Computed values

formula & case & theory & remark & result \\
\hline
In-doped, O-deficient tetragonal ZrO2 (P42/nmc) with In on 6.25% of cation sites and compensating vacancies on 1.56% of O sites & clamped to the polar phase's (111) plane at -2% biaxial strain, in its own lowest orientation, one quasi-random Zr30In2O63 cell & HSE06 on r²SCAN+rVV10 geometries & the same calculation in r2SCAN+rVV10 missed its lab check & energy relative to the polar Pca21 film -3.9 meV per formula unit \\
amorphous Ga2O3 & O atom (bonded to 3 Ga at 1.84 to 1.90 Å) (the higher in coupling of 2 such), defect-free, quenched sample 6 & HSE06 on r²SCAN geometries & such values missed their lab check; a learned potential made the glass & quadrupole coupling C_Q of ¹⁷O 5.43 MHz \\
HCOOH(a) → COOH(a) + H(a) on the Ir(211) surface with a preadsorbed fluorine density of 12.8 atoms/nm² & 1.09 nm² cell & RPBE//rev-vdW-DF2 & the layer rearranges into a higher form than its reference, and a lower one may exist; the clean surface's value is doubtful & energy of the transition state less that on the clean surface, both relative to the gas 1.90 eV \\
In-Zn-O in the amorphous phase (In:Zn at. ratio 1:5) & Zn atom (bonded to 5 O; 2.81 Å from the defect) at interstitial H (charge +1; as a hydroxyl; nearest metals Zn at 2.3 Å, Zn at 2.4 Å, Zn at 2.5 Å, Zn at 2.5 Å and Zn at 2.8 Å) & HSE06 on r²SCAN geometries & such values missed their lab check; a learned potential made the glass & quadrupole coupling C_Q of ⁶⁷Zn 16.9 MHz \\